{"formula": "Cr2MnFeAl2", "sg": "P4mm, tetragonal", "xc": "r2SCAN meta-GGA", "largest sphere-integrated spin magnetisation [Bohr magnetons]": 3.62}
{"formula": "SrPdGa", "sg": "P6_3/mmc, hexagonal", "xc": "r2SCAN meta-GGA", "real part of the dielectric constant at a wavelength of 633 nm": -10, "Im(ε) at 633 nm": 5.8}
{"formula": "K4Y3NpSe8", "sg": "R-3m", "xc": "r²SCAN+rVV10", "magnitude of the spin contribution to the neptunium magnetic moment in the presence of SOC [Bohr magnetons]": 3.58}
{"formula": "Nb8Sn2Ge", "sg": "C2/m, monoclinic", "xc": "r2SCAN meta-GGA", "unscreened Drude plasma energy [eV]": 2.69, "lowest principal unscreened plasma frequency [eV]": 2.06, "first (lowest) plasmon energy [eV]": 19.50, "solar absorptivity of the opaque material [%]": 42, "visible light transmission (VLT) through a 10 nm film [%]": 17, "bandwidth of hyperbolic dispersion [eV]": 0.00}
{"formula": "La3Ni3In8", "sg": "C2/m, monoclinic", "xc": "r2SCAN meta-GGA", "mean atomic volume [Å³ per atom]": 22.9}
{"formula": "Rb5Np2F12", "sg": "P-1, triclinic", "xc": "r²SCAN+U", "n(F 2p) per atom summed over filled states": 5.6, "occupied F 2p band centre relative to EF [eV]": -5.26}
{"formula": "MgGa2GeN4", "sg": "I-42m", "xc": "r2SCAN meta-GGA", "electron DOS mass mde [m_e]": 0.21, "electron effective density of states (Nc) at 300 K [cm⁻³]": 2.4e+18, "energy separation to the next conduction band [eV]": 1.14, "valence-band hole effective mass [m_e]": 1.1, "mh* (DOS) [m_e]": 1.9, "VB effective density of states at 300 K [cm⁻³]": 6.4e+19}
{"formula": "BaPb2GeCl8", "sg": "P2/m, monoclinic", "xc": "r²SCAN+rVV10", "heat of formation [eV/atom]": -1.64}
{"formula": "MnNb2O6", "sg": "Pbcn, orthorhombic", "xc": "r²SCAN+U", "elastic constant C44 [GPa]": 71.0, "elastic constant C55 [GPa]": 82.2, "elastic constant C66 [GPa]": 58.3}
{"formula": "Sc4Mg5Ag2", "sg": "P2/m, monoclinic", "xc": "r2SCAN meta-GGA", "C_abs/V of a small sphere in water (400–700 nm) [μm²/μm³]": 26, "C_abs/V of a small sphere in water (700–1350 nm) [μm²/μm³]": 5.4}
{"formula": "ZnGa2Al", "sg": "P4/mmm, tetragonal", "xc": "r2SCAN meta-GGA", "ħω_p [eV]": 11.69, "Fermi velocity vF (rms) [×10⁵ m/s]": 16.0, "product of resistivity and mean free path [×10⁻¹⁶ Ω m²]": 6.03, "ωp,min [eV]": 10.91, "largest principal value of ωp [eV]": 12.07, "resistivity × MFP along the best axis [×10⁻¹⁶ Ω m²]": 5.69}
{"formula": "Nb5Ge2Sb", "sg": "I4/mcm, tetragonal", "xc": "r2SCAN meta-GGA", "color coordinate L*": 76, "a* (CIELAB colour)": 1, "CIE b*": 3, "C*": 3}
{"formula": "NbPdCu4", "sg": "F-43m", "xc": "r2SCAN meta-GGA", "remark": "metallic, and in good metals electrons carry most of the heat", "κe (Wiedemann–Franz, 300 K) [W m-1 K-1]": 15, "bulk modulus divided by modulus of rigidity": 2.22, "longitudinal wave velocity [km s⁻¹]": 5.60, "vt [km s⁻¹]": 2.97, "Debye sound velocity vD [km s⁻¹]": 3.32, "Debye temperature θD [K]": 421, "minimum lattice contribution to the thermal conductivity [W m-1 K-1]": 1.2}
{"formula": "CaMg4Pt2", "sg": "P42/mnm", "xc": "r2SCAN meta-GGA", "EFG tensor eigenvalue Vzz for Ca [×10²¹ V/m²]": -1.70, "ηQ(Ca)": 0.74, "Ca quadrupolar coupling magnitude [MHz]": 1.68, "highest ν_NQR(Ca) [MHz]": 0.340, "EFG tensor eigenvalue Vzz for Mg [×10²¹ V/m²]": 1.80, "ηQ(Mg)": 0.44}
{"formula": "Ca3PdGa3Si2", "sg": "P-62m, hexagonal", "xc": "r2SCAN meta-GGA", "mean atomic volume [Å³ per atom]": 19.8}
{"formula": "Li3Au5", "sg": "Cmmm, orthorhombic", "xc": "r2SCAN meta-GGA", "heat of formation [eV/atom]": -0.46}
{"formula": "CaLaY2Bi4", "sg": "P2/m, monoclinic", "xc": "r²SCAN+rVV10", "elastic constant C44 [GPa]": 39.6, "elastic constant C55 [GPa]": 38.7, "elastic constant C66 [GPa]": 24.3, "elastic constant C15 [GPa]": -19.4, "elastic constant C25 [GPa]": 19.2, "elastic constant C35 [GPa]": -0.5}
{"formula": "C11H14N2O4", "sg": "P2_1, monoclinic", "xc": "r²SCAN+rVV10", "minimum hydrogen–nitrogen bond distance d_min [Å]": 1.01, "minimum carbon–hydrogen bond distance d_min [Å]": 1.08, "minimum carbon–oxygen bond distance d_min [Å]": 1.22, "minimum oxygen–nitrogen bond distance d_min [Å]": 1.23, "minimum carbon–nitrogen bond distance d_min [Å]": 1.34, "NN C–C separation [Å]": 1.37}
{"formula": "Sr2NpZrS6", "sg": "P2_1/c, monoclinic", "xc": "r²SCAN+rVV10 shifted to the HSE06 gap", "theoretical absorption edge offset above Eg [eV]": 0.15, "direct absorption onset at α = 10 μm⁻¹ [eV]": 3.18, "direct absorption coefficient at 589 nm [per μm]": 0.00, "ideal solar cell efficiency for a 0.5 μm thick absorber with direct absorption only [%]": 9.7}
{"formula": "TiPd4Al3", "sg": "R-3m, rhombohedral", "xc": "r2SCAN meta-GGA", "n(Ti 3d) per atom summed over filled states": 2.8, "occupied Ti 3d band centre relative to EF [eV]": -2.53, "n(Pd 4d) per atom summed over filled states": 9.3, "occupied Pd 4d band centre relative to EF [eV]": -4.14, "n(Al 3p) per atom summed over filled states": 2.3, "occupied Al 3p band centre relative to EF [eV]": -4.02}
{"formula": "Nb3Se3S", "sg": "P6_3/m, hexagonal", "xc": "r2SCAN meta-GGA", "remark": "metallic, and in good metals electrons carry most of the heat", "bulk modulus divided by modulus of rigidity": 1.68, "longitudinal wave velocity [km s⁻¹]": 4.97, "vt [km s⁻¹]": 2.87, "Debye sound velocity vD [km s⁻¹]": 3.18, "Debye temperature θD [K]": 344, "minimum lattice contribution to the thermal conductivity [W m-1 K-1]": 0.78}
{"formula": "Sc4ZnGaO", "sg": "Cmcm", "xc": "r2SCAN meta-GGA", "DOS(EF) [per eV per atom]": 0.48}
{"formula": "Ta3VGe2C2", "sg": "P3m1, trigonal", "xc": "r2SCAN meta-GGA", "theoretical VBM–CBM gap [eV]": 0.00}
{"formula": "CaMnBr4", "sg": "C2/m, monoclinic", "xc": "r²SCAN+U+rVV10", "n(Mn 3d) per atom summed over filled states": 5.2, "occupied Mn 3d band center relative to the valence band maximum [eV]": -3.10, "n(Br 4p) per atom summed over filled states": 5.6, "occupied Br 4p band center relative to the valence band maximum [eV]": -1.79}